orthorhombic AlSiP3 in Pnma, No. 62, (100) surface, 11.7 Å film by HSE06 hybrid DFT (remark: doubtful: the cells may differ in a second way, such as a distortion that only some of them made, so their differences needn't come from the stated change) -> IP 5.57 eV
Cd2ZnSe3, (110) film, about 8 Å thick ({21-30} on the underlying hexagonal axes) by HSE06 hybrid DFT -> IP 6.42 eV
orthorhombic GaAl2P2As in Imm2, No. 44, (010) surface, 7.8 Å film by GGA-PBEsol -> IP 5.44 eV
rhombohedral AlGa3As3Sb in R3m, No. 160, (11-20) surface, 4.1 Å film by r2SCAN meta-GGA -> IP 5.46 eV
orthorhombic Ge3C2 in Imm2, No. 44, (110) surface, 11.4 Å film by HSE06 hybrid DFT -> IP 4.85 eV
rhombohedral Pb4GeTe5 in R-3m, No. 166, (11-20) surface, 6.7 Å film by r2SCAN meta-GGA -> IP 4.42 eV
orthorhombic HgCd4S4Se in Imm2, No. 44, (010) surface, 6.3 Å film by PBEsol+D3(BJ) -> IP 5.46 eV
rhombohedral As2SSe2 in R-3m, No. 166, sheet, 2 layers by rev-vdW-DF2 -> IP 5.44 eV
monoclinic AlSc2Y2N5 in C2/m, No. 12, (100) surface, 14.1 Å film by HISS -> IP 3.01 eV
tetragonal ordered PbSe0.5Te0.5 in I41/amd, No. 141, (100) surface, 9.4 Å film by DFT-LDA -> IP 4.72 eV
monoclinic ZnCsBr3 in C2/m, No. 12, (001) surface, 5.8 Å film by GGA-PBEsol -> IP 6.36 eV
orthorhombic IrAsTe in Pca21, No. 29, (010) surface, 18.5 Å film by GGA-PBEsol -> IP 4.98 eV
AgAlS2 in Pna21, (100) surface, 16.4 Å film by DFT-LDA -> IP 6.18 eV
ZnTe in Pmmn, (010) surface, 13.2 Å film by GGA-PBEsol -> IP 5.06 eV [experiment: ZnTe (cubic): ionisation energy = 5.76 eV (298 K, photoelectric threshold)]
tetragonal BiSrLi in P4/nmm, No. 129, (100) surface, 7.2 Å film by MVS -> IP 3.25 eV
monoclinic Sr5N2S2 in C2/m, No. 12, (010) surface, 4.9 Å film by HSE06 hybrid DFT -> IP 3.54 eV
orthorhombic gallium orthotantalate in Pnc2, No. 30, (110) surface, 8.5 Å film by GGA-PBEsol -> IP 8.34 eV
hexagonal AuCaP in P63/mmc, No. 194, (11-20) surface, 4.2 Å film by r2SCAN meta-GGA -> IP 4.06 eV
triclinic NbCuO3 in P-1, No. 2, (010) surface, 9.0 Å film by HISS -> IP 6.65 eV
monoclinic USbAsO6 in Cm, No. 8, sheet, 2 layers by rVV10+U (remark: doubtful) -> IP 5.63 eV
orthorhombic diyttrium trisulfide in Pnma, No. 62, (010) surface, 5.7 Å film by r2SCAN+D3(BJ) -> IP 5.91 eV
monoclinic barium molybdate(VI) in P21/m, No. 11, (001) surface, 22.4 Å film by HISS+SOC -> IP 7.32 eV
Zr3S2Se4, sheet by r2SCAN+D3(BJ)-ATM -> IP 6.11 eV
In5N2AsSb2 in Cm, (010) surface, 4.0 Å film by N12 -> IP 4.75 eV
CaO2, (001) film, about 14 Å thick, with Sr for the outermost Ca by GGA-PBEsol -> IP 2.86 eV
monoclinic BaCs2I4 in C2/m, No. 12, (010) surface, 5.1 Å film by HISS -> IP 7.05 eV
tetragonal Sr2SbBr in I41/amd, No. 141, (100) surface, 9.7 Å film by HSE06 hybrid DFT -> IP 3.81 eV
orthorhombic potassium aurate(III) in Cmcm, No. 63, (100) surface, 10.8 Å film by r2SCAN meta-GGA -> IP 3.99 eV
Sr2PtNiO6 in R-3, (11-20) surface, 5.6 Å film by r2SCAN meta-GGA -> IP 5.17 eV
monoclinic Ge6SiC in Cm, No. 8, (010) surface, 3.8 Å film by HISS -> IP 5.41 eV
Cs2Al2P2S in C2/m, (010) surface, 4.0 Å film by r2SCAN meta-GGA -> IP 3.43 eV
orthorhombic ZnHgMgS3 in Imm2, No. 44, (010) surface, 8.0 Å film by r2SCAN meta-GGA -> IP 6.00 eV